Calculated properties

Hf₃O₈Sn (P2) by at 1064 nm, r²SCAN carried to HSE06's gap by Miller's rule -> max. d_SHG (all polarizations parallel, λ = 1064 nm) 0.36 pm/V, d_powder(1064 nm) 0.26 pm/V, phase-matched figure of merit d_eff²/n³ at 1064 nm 0.01 pm²/V²
HfO₄Ti (P2₁2₁2) by at 1064 nm, r²SCAN carried to HSE06's gap by Miller's rule -> max. d_SHG (all polarizations parallel, λ = 1064 nm) 2.42 pm/V, d_powder(1064 nm) 1.77 pm/V, phase-matched figure of merit d_eff²/n³ at 1064 nm 0.25 pm²/V²
Zr3TiO8 (I-42m) by at 1064 nm, r²SCAN carried to HSE06's gap by Miller's rule -> max. d_SHG (all polarizations parallel, λ = 1064 nm) 0.30 pm/V, d_powder(1064 nm) 0.22 pm/V, phase-matched figure of merit d_eff²/n³ at 1064 nm 0.00 pm²/V²
K3Nb(O2)4 (I-42m) by at 1064 nm, r²SCAN carried to HSE06's gap by Miller's rule -> max. d_SHG (all polarizations parallel, λ = 1064 nm) 0.52 pm/V, d_powder(1064 nm) 0.38 pm/V, phase-matched figure of merit d_eff²/n³ at 1064 nm 0.00 pm²/V²